Calculated properties

| Formula | Case | Method | Remark | Result |
|---|---|---|---|---|
| gas-phase reaction RuOF4 → RuOF3 + F | - | ωB97M(2)//PBE0-D3(BJ) | not checked against measurements | 298 K enthalpy of reaction 298.0 kJ mol⁻¹ |
| gas-phase reaction TiCp(NMe2)3 + HF → TiCpF(NMe2)2 + HNMe2 | - | PBE0-D3(BJ) | not checked against measurements | molar enthalpy of reaction, Δ_rH_m, at 298 K -108.4 kJ mol⁻¹; entropy change of the reaction at 298 K and 1 bar 32 J/(mol K) |
| gas-phase oxidative addition Pt(CH3)2(cod) + H2O → PtH(CH3)2(cod)(OH) | cod: 1,5-cyclooctadiene | r2SCAN-D4//ωB97X-D3(BJ) | the same calculation in ωB97M-V missed its lab check on transition metals' reaction enthalpies; the path may end in a higher isomer of the product | H(products) − H(reactants) at 298 K 85.5 kJ mol⁻¹ |
| reaction MoO₂Br₂(g) + SiH₄(g) → MoO₂(SiH₃)Br(g) + HBr(g) | - | CCSD(T)//ωB97X-D3(BJ) | not checked against measurements; a species has a lower, rearranged form | H(products) − H(reactants) at 298 K 116.6 kJ mol⁻¹ |
| gas-phase reaction SiI3N(CH3)2 → SiI3NCH3 + CH3 | - | r2SCAN+rVV10//PBE0-D3(BJ) | not checked against measurements; a structure keeps a stray imaginary mode | 298 K enthalpy of reaction 318.5 kJ mol⁻¹ |
| the gas-phase reaction Si(iBu)(OMe)3 → SiH(OMe)3 + Me2C=CH2 | - | ωB97M(2)//PBE0-D3(BJ) | not checked against measurements | molar enthalpy of reaction, Δ_rH_m, at 298 K 117.9 kJ mol⁻¹ |
| metathesis reaction IrCl₃ + Si₂H₆ → IrHCl₂ + SiH₃SiH₂Cl in the gas phase | - | PBE0-D3(BJ)//ωB97X-D3(BJ) | not checked against measurements; strong spin-orbit coupling is left out | H(products) − H(reactants) at 298 K -107.0 kJ mol⁻¹ |
| the gas-phase abstraction Ir(EtCp)(chd) + CH3 → Ir(cyclo[CH2CHCHCHCHCH])(EtCp) + CH4 | chd: 1,3-cyclohexadiene | r2SCAN-D4//ωB97X-D3(BJ) | the same calculation in ωB97M-V missed its lab check on transition metals' reaction enthalpies | H(products) − H(reactants) at 298 K -66.8 kJ mol⁻¹ |
| the gas-phase abstraction Rh(acac)3 + H → Rh(CH3C(O)CHC(CH2)O)(acac)2 + H2 | acac: acetylacetonate | ωB97M-V//ωB97X-D3(BJ) | this method missed its lab check on transition metals' reaction enthalpies | H(products) − H(reactants) at 298 K -34.0 kJ mol⁻¹; reaction free energy ΔG at 100 °C and 1 bar -44.7 kJ mol⁻¹; reaction free energy ΔG at 200 °C and 1 bar -48.1 kJ mol⁻¹; reaction free energy ΔG at 300 °C and 1 bar -51.8 kJ mol⁻¹; reaction free energy ΔG at 400 °C and 1 bar -55.5 kJ mol⁻¹ |
| gas-phase reaction Rh(Me-amd)(C2H4)2 + NH3 → Rh(NH2)(C2H4)2 + HMe-amd | Me-amd: N,N'-dimethylacetamidinato | ωB97M(2)//PBE0-D3(BJ) | not checked against measurements | molar enthalpy of reaction, Δ_rH_m, at 298 K 142.9 kJ mol⁻¹ |
| gas-phase protolysis Co(acac)2 + HCOOH → Co(HCOO)(acac) + Hacac | Hacac: acetylacetone (enol), acac: acetylacetonate | ωB97M-V//ωB97X-D3(BJ) | this method missed its lab check on transition metals' reaction enthalpies | H(products) − H(reactants) at 298 K 35.3 kJ mol⁻¹; reaction free energy ΔG at 100 °C and 1 bar 27.8 kJ mol⁻¹; reaction free energy ΔG at 200 °C and 1 bar 25.6 kJ mol⁻¹; reaction free energy ΔG at 300 °C and 1 bar 23.4 kJ mol⁻¹; reaction free energy ΔG at 400 °C and 1 bar 21.2 kJ mol⁻¹ |
| gas-phase reaction HfCp(NMe2)3 + HF → HfF(NMe2)3 + CpH | - | CCSD(T)//PBE0-D3(BJ) | not checked against measurements | molar enthalpy of reaction, Δ_rH_m, at 298 K -38.1 kJ mol⁻¹ |
| gas-phase reaction Al(N(CH3)2)(CH3)2 → AlH(CH3)2 + CH3NCH2 | - | RPBE//PBE0-D3(BJ) | the same calculation in ωB97M-V missed its lab check | 298 K enthalpy of reaction 147.5 kJ mol⁻¹ |
| the gas-phase reaction Hf(NiPr2)4 → Hf(NHiPr)(NiPr2)3 + propene | - | PBE0-D3(BJ) | not checked against measurements | molar enthalpy of reaction, Δ_rH_m, at 298 K 31.7 kJ mol⁻¹; entropy change of the reaction at 298 K and 1 bar 212 J/(mol K) |
| the gas-phase reaction W(NEtMe)5 → W(NHMe)(NEtMe)4 + C2H4 | - | r2SCAN-D4//PBE0-D3(BJ) | not checked against measurements | molar enthalpy of reaction, Δ_rH_m, at 298 K 74.4 kJ mol⁻¹ |
| gas-phase reaction Al(CH3CH(CH2)CH3)2(hfac) → AlH(CH3CH(CH2)CH3)(hfac) + CH3C(CH2)CH3 | hfac: hexafluoroacetylacetonate | r2SCAN-D4//PBE0-D3(BJ) | not checked against measurements | 298 K enthalpy of reaction 108.1 kJ mol⁻¹ |
| gas-phase reaction HiPr-amd → CH3CH(CH3)NHC(CH3)NCHCH3 + CH3 | HiPr-amd: N,N'-diisopropylacetamidine | r2SCAN-D4//PBE0-D3(BJ) | not checked against measurements | 298 K enthalpy of reaction 272.6 kJ mol⁻¹ |
| the gas-phase reaction EtCpH → cyclo[C(CHCH3)CHCHCHCH] + H2 | EtCpH: 1-ethylcyclopentadiene | r2SCAN-D4//PBE0-D3(BJ) | not checked against measurements | 298 K enthalpy of reaction 100.0 kJ mol⁻¹ |
| gas-phase oxidative addition RhCp + NH3 → RhH(NH2)Cp | - | ωB97M-V//ωB97X-D3(BJ) | this method missed its lab check on transition metals' reaction enthalpies | H(products) − H(reactants) at 298 K -100.9 kJ mol⁻¹; reaction free energy ΔG at 100 °C and 1 bar -43.2 kJ mol⁻¹; reaction free energy ΔG at 200 °C and 1 bar -27.6 kJ mol⁻¹; reaction free energy ΔG at 300 °C and 1 bar -12.0 kJ mol⁻¹; reaction free energy ΔG at 400 °C and 1 bar 3.3 kJ mol⁻¹ |
| protolytic ligand substitution of AlCl₃(g) with (CH₃)₃CNH₂(g) that produces Al((CH₃)₃CNH)Cl₂(g) and releases HCl(g) | - | ωB97M-V//ωB97X-D3(BJ) | - | H(products) − H(reactants) at 298 K 51.9 kJ mol⁻¹; reaction free energy ΔG at 100 °C and 1 bar 60.2 kJ mol⁻¹; reaction free energy ΔG at 200 °C and 1 bar 63.0 kJ mol⁻¹; reaction free energy ΔG at 300 °C and 1 bar 65.9 kJ mol⁻¹; reaction free energy ΔG at 400 °C and 1 bar 68.7 kJ mol⁻¹ |
| gas-phase reaction Zr(NMe2)4 + H2O → Zr(NMe2)3(OH) + HNMe2 | - | r2SCAN-D4//PBE0-D3(BJ) | not checked against measurements | molar enthalpy of reaction, Δ_rH_m, at 298 K -61.2 kJ mol⁻¹ |
| gas-phase reaction IrCp(CO)2 → IrCp(CO) + CO | - | r2SCAN-D4//PBE0-D3(BJ) | not checked against measurements; a ground state's spin is unsure | 298 K enthalpy of reaction 299.6 kJ mol⁻¹ |
| gas-phase reaction CH3C(CH2)NCH2 → CH3CCH2 + CH2N | - | r2SCAN-D4//PBE0-D3(BJ) | not checked against measurements | 298 K enthalpy of reaction 325.2 kJ mol⁻¹ |
| gas-phase reaction Al(OiPr)3 → AlH(OiPr)2 + Me2CO | - | PBE0-D3(BJ) | not checked against measurements | molar enthalpy of reaction, Δ_rH_m, at 298 K 177.8 kJ mol⁻¹; entropy change of the reaction at 298 K and 1 bar 202 J/(mol K) |